the (0001) Rh<sub>3</sub>BiS<sub>6</sub> surface (space group P-31c) was studied in r2SCAN+rVV10 (remark: may be polar), where its surface energy equals 0.8 J/m2.
the (22-3) InZnSbTe surface (space group Cc) was studied in r2SCAN+rVV10, where its surface energy equals 0.5 J/m2.
The (110) surface of AgGaAlP5 (space group I-4) was studied in r²SCAN (remark: may be polar), where its surface energy equals 0.8 J/m2.
The (011) surface of BiNb3SbTe5 (space group Fmm2) was studied in r2SCAN+rVV10 (remark: may be polar), where its surface energy equals 1.1 J/m2.